* monoclinic Ba3Bi2NbO9 in C2/m, (312) slab: r²SCAN+rVV10 γ_surf 0.85 J m⁻²
* Bi3Se2S2 in C2/m, (110) surface: r²SCAN+rVV10 γ_surf 0.15 J m⁻²
* cubic AgAlSc2 in Fm-3m: r²SCAN, from the Fermi surface average Drude plasma frequency 3.48 eV
* monoclinic Br4SnSr in C2/m, (100) slab: r2SCAN meta-GGA E_vac − E_VBM 6.62 eV
* orthorhombic As2CrFe in Pnnm, (120) slab: r2SCAN meta-GGA γ_surf 1.17 J m⁻²
* monoclinic ordered Sb2Te1.5Se1.5 in Cm: HSE06+D3 calculated band gap Eg 0.18 eV [experiment: Sb2Te1.5Se1.5 (alloy): optical gap 0.09 eV (optical properties)]
* monoclinic mercury(II) orthoarsenate in P21/c: r2SCAN meta-GGA density 7.58 g/cm³, E_compound − E_competing phases -32 meV atom⁻¹, cohesive energy of the solid 3.24 eV/atom
* Cu3POSe3 in Cm: HSE06 hybrid DFT ΔEf -0.48 eV/atom
* monoclinic BiO7Sr4 in P21: r2SCAN meta-GGA shear modulus μ 41 GPa, Young's modulus E 106 GPa
* monoclinic magnesium diarsenate in C2: r2SCAN meta-GGA net magnetic moment μ 0.00 μB per atom
* orthorhombic BiSc4Te3 in Cmmm: r²SCAN+rVV10 volume per atom 25.6 Å3/atom
* Zn4Se3S in R3m: r2SCAN meta-GGA shear modulus μ 31 GPa, Young's modulus E 81 GPa
* monoclinic CuFeNa2O4 in P2/m: r²SCAN+U bulk elastic modulus 127 GPa
* monoclinic AlCdCuTe3 in Cm: HSE06 hybrid DFT calculated lowest direct bandgap 1.52 eV, calculated band gap in the presence of spin-orbit coupling 1.36 eV
* ReIr in P-6m2: the Boltzmann equation for a metal (r²SCAN, scaled by Ziman's formula, with PBEsol's spin-orbit correction) phonon contribution to the resistivity at 77 K from Ziman's formula with the r2SCAN functional and any spin-orbit coupling (SOC) correction 1.39 micro-ohm cm
* AgAlTe2 in I-42d, temperature: 300: Boltzmann equation in PET-MAD, on a structure that the potential relaxed and DFT didn't relative weight of the Wigner coherence term in κ_lat at 300 K (BTE with an ML interatomic potential) 3.31 %, Γ_4ph/Γ_total of heat-carrying modes (300 K, BTE, ML potential) 22.7 %, phonon MFP at 50% of cumulative κL at 300 K from the Boltzmann transport equation with an MLIP 82.5 nm, lattice thermal conductivity κa at 300 K (Boltzmann transport, ML potential) 2.39 W/(m K), lattice thermal conductivity κb at 300 K from BTE calculations with an ML potential 2.39 W/(m K), lattice contribution to the c-axis thermal conductivity at 300 K from Boltzmann transport theory with a machine learning potential (MLP) 2.24 W/(m K)